Computed values

r²SCAN+rVV10 run on C7H24NNaO5S2 (P-1) finished: hydrogen 1s occupation number per atom = 0.5, centre of gravity of the occupied H 1s states with respect to the top of the valence band = -6.07 eV, sulfur 3p occupation number per atom = 4.4, centre of gravity of the occupied S 3p states with respect to the top of the valence band = -1.71 eV
r²SCAN run on intermetallic Nb13Pt3 (Amm2) finished: Nb 4d PDOS at EF (states/eV/Nb atom) = 0.79, Pt 5d PDOS at EF (states/eV/Pt atom) = 0.45
r²SCAN+rVV10 run on lithium thallium calcium iodide (Li3Tl3CaI8) (R-3m) finished: average volume per atom = 35.8 Å³ per atom
r²SCAN run on yttrium palladium zinc silicide (Y3PdZn3Si2) (P-62m) finished: shear modulus of elasticity = 49.2 GPa, elastic modulus (E) = 125 GPa, Poisson's ratio (μ) = 0.27, density = 6.02 g/cm³, bulk modulus of elasticity = 88.6 GPa, A^U = 1.7
r²SCAN run on intermetallic HfPt2Cu (P4/mmm) finished: spectral reflectance R(λ) at 450 nm = 49 %, spectral reflectance R(λ) at 550 nm = 53 %, spectral reflectance R(λ) at 633 nm = 50 %, spectral reflectance R(λ) at 650 nm = 50 %
r²SCAN run on intermetallic Au2PtIn (P4/mmm) finished: nearest-neighbour spacing d(Au–Au) = 2.89 angstrom, minimum platinum–indium bond distance d_min = 2.89 angstrom
r²SCAN run on BaMgPdAl (R3m) finished: ⟨V_Bader⟩(Ba) = 33.8 Å3, ⟨V_Bader⟩(Mg) = 12.8 Å3, ⟨V_Bader⟩(Pd) = 41.8 Å3, ⟨V_Bader⟩(Al) = 20.9 Å3
r²SCAN+U run on spherocobaltite (CoCO3) finished: E above hull = 0.0 meV per atom, density = 4.22 g/cm³; vs measured: density 4.13 g/cm³ (288 to 298 K)
r²SCAN shifted to the HSE06 gap with spin–orbit coupling run on Na2TlCl3 (Pmc21) finished: energy at which direct absorption first reaches 1 per micrometre = 4.20 eV, theoretical energy difference ΔE (absorption onset minus band gap) = 0.42 eV, energy at which direct absorption first reaches 10 per micrometre = 4.53 eV, 589 nm absorption coefficient due to k-conserving transitions = 0.00 per μm, theoretical maximum power conversion efficiency of a 0.5 μm thick solar cell from direct absorption = 0.0 %
r²SCAN run on LaIr2Ge2 (P4/nmm) finished: average volume per atom = 18.7 Å³ per atom
r²SCAN run on yttrium hafnium tantalum nitride (Y2HfTaN4) (P2/m) finished: nitrogen 2p occupation number per atom = 4.1, barycentre of the filled part of the N 2p band referenced to the Fermi energy = -5.10 eV
r²SCAN with spin–orbit coupling run on CaSiAs2 (I-42d) finished: bandgap (r2SCAN, SOC included) = 1.23 eV